formula & symmetry & case & measured & functional & remark & result \\
\hline
ordered Al0.75In0.25P & P-43m, #215 & -0.5% uniaxial strain along [001] & - & PBEsol & - & mean atomic volume 22 Å3/atom \\
TaNbV2O10 & Pm & +1% biaxial strain in the (100) plane, other dimensions held & - & WC & - & computed band-gap energy 1.4 eV \\
Mo3N6Nb2Zr & P3m1, #156 & - & - & PET-OMat-S (machine-learned potential) & - & single-crystal elastic constant C44 145.0 GPa; polycrystalline Poisson's ratio ν (Hill average) 0.386; vL (polycrystal) 6.514 km s⁻¹; polycrystalline transverse sound velocity 2.808 km s⁻¹; θD^el 426.3 K \\
As3Ga2In & Imm2, #44 & +4.5% uniaxial strain along [001] & - & PBEsol & - & total energy per atom referenced to zero strain 10.43 meV atom⁻¹; uniaxial stress (tension positive) 3.175 GPa \\
ordered Cd0.5Hg0.5Te & Pmc2_1, #26 & +3.6% uniaxial strain along [100] & - & PBEsol & - & computed band-gap energy 0.0 eV \\
BrH5Sn2Tl2 & P4/mmm, #123 & at 1 GPa & - & PBE & doubtful & density of electronic states g(E) within roughly 0.2 eV on either side of the Fermi level 0.075 states/eV per atom \\
MoS4V & P-6m2, #187 & - & - & LDA & - & density of electronic states g(E) within roughly 0.2 eV on either side of the Fermi level 0.519 states/eV per atom; maximum atom-resolved spin moment 0.000 μB \\
WFe & Cmmm & -3.6% biaxial strain in the (001) plane & - & MACE-MPA-0 (machine-learned potential) & - & mean atomic volume 13 Å3/atom \\
K2TaNbO6 & Amm2 & -1.5% biaxial strain in the (001) plane & unstrained KTa0.5Nb0.5O3 (alloy): band gap 3.6 eV & HSE06 & - & computed band-gap energy 3.2 eV \\
Li2NbO6Ta & C2, #5 & +0.5% biaxial strain in the (100) plane & - & SevenNet-l3i5 (machine-learned potential) & - & mean atomic volume 13 Å3/atom \\
Cl3FeRb & P6_3/mmc, #194 & +1% biaxial strain in the (0001) plane & - & r2SCAN & - & out-of-plane strain normal to (0001) -0.391 % \\
ClCsO3 & R3m, #160 & +1.5% biaxial strain in the (11-20) plane & - & PBE0@PBE & - & computed min. direct gap 7.857 eV \\
Tl2Al5 & C2/m & - & - & PET-OMAD-S (machine-learned potential) & without LO-TO splitting & top zone-centre optical mode 340 cm⁻¹ \\
Ge2N4Si & P2_1/m, #11 & - & - & PET-OMAD-S (machine-learned potential) & - & formation energy per atom -0.5 eV/atom \\
IPW & - & two-dimensional structure, +3% biaxial strain in its plane & - & LDA & - & total energy per atom referenced to zero strain 18.47 meV atom⁻¹; mean normal membrane stress (tension positive) 2.845 N/m \\
ordered Hf0.5Ti0.5Se5 & - & two-dimensional structure & - & PBEsol & - & WF 4.7 eV \\
T′-La2O4Pd & I4/mmm, #139 & at 8 GPa & - & r2SCAN & - & relative volume change -5.182 % \\
Al2As3Ga2Sb & R3m, #160 & - & - & PBE & - & single-crystal elastic constant C44 32.30 GPa \\
TiMo4Cr3N8 & P3m1 & -3% biaxial strain in the (0001) plane & - & r2SCAN & - & out-of-plane strain normal to (0001) 1.637 % \\
ordered Sn0.25Si0.75C & P3m1, #156 & +0.75% biaxial strain in the (0001) plane & - & HSE06@PBE & - & computed min. direct gap 3.623 eV \\
NaSe2Yb & R-3m, #166 & - & - & PBEsol & 4f levels left out & computed min. direct gap 2.822 eV \\
GeSi3 & P3 & - & - & PBEsol & doubtful & electron band mass 0.26 m0 \\
Al2BaO6Sn & P4/mmm, #123 & - & - & PET-OMat-S (machine-learned potential) & - & mean atomic volume 11 Å3/atom \\
Cs2O8RbTa & I-42m, #121 & - & - & HSE06@PBE & - & computed band-gap energy 5.9 eV \\